SevenNet-l3i5 (machine-learned potential) gives Ni-site Mn in YNiIn2 in Cmcm (1 in every 8 substituted) a substitution energy of 1.07 eV.

HSE06 hybrid DFT gives C-site Si (6-fold site) in Al8C3N4 in R-3m (1 in every 9 substituted) a substitution energy of 3.22 eV.

r2SCAN meta-GGA predicts that Pd-site Hf in FeSi-type PdAl (1 in every 16 substituted) (remark: doubtful) has a substitution energy of 2.37 eV.

PET-MAD-S 1.6 (machine-learned potential) predicts that Mg-site Cu in Mg2CdZn2Te5 in I-4m2 (1 in every 10 substituted) has a substitution energy of 2.07 eV.

r2SCAN meta-GGA predicts that Ba-site Ca in BaIrGe in P213 (1 in every 8 substituted) has a substitution energy of 0.20 eV.

PET-OMat-S (machine-learned potential) gives Ge substituting for In in Mg2AgInTe4 in I-42m (1 in 4) a substitution energy of 1.21 eV.

DFT-LDA predicts that Ca-site Ti in cubic CaF2 (1 in every 16 substituted) (remark: doubtful: it includes the strain energy of another functional's geometry) has a substitution energy of 4.29 eV.

HSE06 hybrid DFT predicts that N-site F (site 4 of 4) in Mo7RuN8 in P3m1 (1 in every 16 substituted) (remark: doubtful: it includes the strain energy of another functional's geometry) has a substitution energy of 0.60 eV.

PET-OMat-S (machine-learned potential) gives La-site Gd in La3Pt2In3 in P-62m (1 in every 9 substituted) a substitution energy of 0.05 eV.

HSE06 hybrid DFT gives P-site Si in In4N2PAs in P3m1 (1 in every 4 substituted) a substitution energy of 1.84 eV.

HSE06 hybrid DFT predicts that Ge-site vanadium in GeAs2Te4 in R-3m (1 in every 4 substituted) (remark: doubtful: it includes the strain energy of another functional's geometry) has a substitution energy of -1.79 eV.

r2SCAN+rVV10 gives Pd substituting for Rh (site 2 of 2) in RhSi3As2 in P1 (1 in 6) (remark: doubtful: it includes the strain energy of another functional's geometry) a substitution energy of 1.08 eV.

PET-OMat-S (machine-learned potential) predicts that Ti-site Fe in TiPtS4 in P-3m1 (1 in every 4 substituted) (remark: doubtful: it includes the strain energy of another functional's geometry) has a substitution energy of 3.47 eV.

WC gives Pt-site Au (site 1 of 4) in Pt7In3 in P-1 (1 in every 21 substituted) (remark: doubtful: it includes the strain energy of another functional's geometry) a substitution energy of 0.31 eV.

MACE-MPA-0 (machine-learned potential) predicts that Si-site B (site 2 of 8) in SnGe2Si4 in C2 (1 in every 16 substituted) has a substitution energy of 0.96 eV.

SevenNet-0 (machine-learned potential) gives Zn-site Al (site 1 of 2) in ordered Mg0.2Zn0.8Te in I-4m2 (1 in every 12 substituted) a substitution energy of 0.05 eV.